Simulation summary

We ran r²SCAN on hexagonal Y₁₀Ga₃Sb₃ (yttrium gallium antimonide) (P6̄2m) and found that its Y–Ga nearest-neighbor distance is 3.01 Å and its Y–Sb nearest-neighbor distance is 3.03 Å.

When tetragonal La-In-Bi compound La₁₂In₃Bi (P4/mmm) is calculated with r²SCAN, the La–In nearest-neighbor distance is 3.58 Å, the La–Bi nearest-neighbor distance is 3.59 Å and the La–La nearest-neighbor distance is 3.59 Å.

When orthorhombic Ti-Zn-In compound Ti₂Zn₂In (Cmmm) is calculated with r²SCAN, the Zn–Zn nearest-neighbor distance is 2.44 Å, the Zn–In nearest-neighbor distance is 2.70 Å and the Ti–Zn nearest-neighbor distance is 2.80 Å.

We ran r²SCAN on tetragonal Cr₃Si₄ (chromium silicide) (I4/mmm) and found that its Cr–Si nearest-neighbor distance is 2.43 Å and its Si–Si nearest-neighbor distance is 2.44 Å.

We ran r²SCAN on Ti6RhPt5 (C2/m) and found that its Ti–Rh nearest-neighbor distance is 2.74 Å and its Ti–Pt nearest-neighbor distance is 2.75 Å.

When L12 Hf₃Al is calculated with r²SCAN, the Hf–Al nearest-neighbor distance is 3.05 Å and the Hf–Hf nearest-neighbor distance is 3.05 Å.

We ran r²SCAN on Ca2ZnAsP (Cmc21) and found that its Zn–As nearest-neighbor distance is 2.50 Å, its Zn–P nearest-neighbor distance is 2.53 Å and its Ca–As nearest-neighbor distance is 2.87 Å.

We ran r²SCAN on Cu5Si2S7 (C2) and found that its Si–S nearest-neighbor distance is 2.13 Å and its Cu–S nearest-neighbor distance is 2.26 Å.

When tetragonal Cs₂KNbTe₄ (cesium potassium niobium telluride) (I4̄2m) is calculated with r2SCAN+rVV10, the Nb–Te nearest-neighbor distance is 2.63 Å, the K–Te nearest-neighbor distance is 3.43 Å and the Cs–Te nearest-neighbor distance is 3.73 Å.

When BaAuAl2 (R3m) is calculated with r²SCAN, the Au–Al nearest-neighbor distance is 2.58 Å and the Ba–Au nearest-neighbor distance is 3.42 Å.

When monoclinic Rb₂AgCu₂Cl₆ (rubidium silver copper chloride) (C2/m) is calculated with r2SCAN+rVV10, the Cu–Cl nearest-neighbor distance is 2.18 Å, the Ag–Cl nearest-neighbor distance is 2.59 Å and the Rb–Cl nearest-neighbor distance is 3.30 Å.

We ran r²SCAN on tetragonal Ca-Cu-Zn-Ga compound Ca₂Cu₄Zn₃Ga (P4̄m2) and found that its Cu–Zn nearest-neighbor distance is 2.42 Å, its Cu–Ga nearest-neighbor distance is 2.47 Å and its Ca–Cu nearest-neighbor distance is 3.17 Å.

When hexagonal Y-Au-Zn compound YAuZn₄ (P6̄m2) is calculated with r²SCAN, the Zn–Zn nearest-neighbor distance is 2.59 Å, the Au–Zn nearest-neighbor distance is 2.65 Å and the Y–Au nearest-neighbor distance is 3.04 Å.

When tetragonal Ti₂CoNiRh₂Al₂ (P4̄m2) is calculated with r²SCAN, the Ti–Co nearest-neighbor distance is 2.58 Å, the Ti–Rh nearest-neighbor distance is 2.58 Å, the Co–Al nearest-neighbor distance is 2.59 Å, the Ni–Al nearest-neighbor distance is 2.59 Å and the Rh–Al nearest-neighbor distance is 2.59 Å.

We ran r2SCAN+rVV10 on trigonal AgNb₂S₄ (silver niobium sulfide) (P3m1) and found that its Ag–S nearest-neighbor distance is 2.40 Å and its Nb–S nearest-neighbor distance is 2.46 Å.

When monoclinic Ag₃PdCl₇ (silver palladium chloride) (Cm) is calculated with r2SCAN+rVV10, the Pd–Cl nearest-neighbor distance is 2.32 Å and the Ag–Cl nearest-neighbor distance is 2.52 Å.

We ran r²SCAN on La5Pd2Ge (I4/mcm) and found that its Pd–Pd nearest-neighbor distance is 3.01 Å, its La–Pd nearest-neighbor distance is 3.10 Å and its La–Ge nearest-neighbor distance is 3.37 Å.

We ran r²SCAN on tetragonal Mg-Rh-Ag compound Mg₂RhAg (P4/mmm) and found that its Mg–Rh nearest-neighbor distance is 2.68 Å and its Mg–Ag nearest-neighbor distance is 2.86 Å.

We ran r²SCAN on trigonal RbK₂ScV₂O₈ (P3̄m1) and found that its V–O nearest-neighbor distance is 1.65 Å, its Sc–O nearest-neighbor distance is 2.11 Å, its K–O nearest-neighbor distance is 2.62 Å and its Rb–O nearest-neighbor distance is 3.05 Å.

When triclinic Ag₉BS₆ (P1) is calculated with r²SCAN, the B–S nearest-neighbor distance is 1.93 Å and the Ag–S nearest-neighbor distance is 2.46 Å.

We ran r²SCAN on hexagonal K₂HfH₆ (potassium hafnium hydride) (P6̄2m) and found that its Hf–H nearest-neighbor distance is 1.95 Å and its K–H nearest-neighbor distance is 2.64 Å.

When hexagonal Ti₆ZnSe₂ (titanium zinc selenide) (P6̄2m) is calculated with r²SCAN, the Ti–Zn nearest-neighbor distance is 2.48 Å and the Ti–Se nearest-neighbor distance is 2.60 Å.

We ran r²SCAN on Mg3Pt4Cu (P4/mmm) and found that its Mg–Pt nearest-neighbor distance is 2.69 Å and its Pt–Cu nearest-neighbor distance is 2.69 Å.

When triclinic K₂MgSi₄O₁₀ (P1̄) is calculated with r²SCAN, the Si–O nearest-neighbor distance is 1.57 Å, the Mg–O nearest-neighbor distance is 1.96 Å and the K–O nearest-neighbor distance is 2.59 Å.